DFT results

When OsCd2NaO6 (P21/c) is calculated with r²SCAN, the sizes of spin moments (with spin-orbit coupling, Os) is 0.33 μB.
We ran r²SCAN on Al6ZrSc2 (P6/mmm) and found that its plasma frequency is 4.29 eV, its rms Fermi velocity is 6.46 ×10⁵ m/s, its resistivity times mean free path is 17.7 ×10⁻¹⁶ Ω m², its lowest plasma frequency is 2.91 eV, its highest plasma frequency is 6.18 eV and its resistivity times mean free path along best axis is 9.06 ×10⁻¹⁶ Ω m².
We ran r²SCAN+rVV10 on InZnGdTe3 (Cmcm) and found that its mean Bader charge (Gd) is 1.72 e, its mean Bader charge (Zn) is 0.47 e, its mean Bader charge (In) is 0.59 e and its mean Bader charge (Te) is -0.93 e.
When Li2(BH4)(NH2) (R-3) is calculated with r²SCAN, the bulk over shear modulus is 1.85, the longitudinal sound speed is 5.65 km/s, the transverse sound speed is 3.17 km/s, the mean sound speed is 3.52 km/s, the Debye temperature is 508 K and the minimum lattice thermal conductivity is 1.6 W/(m K).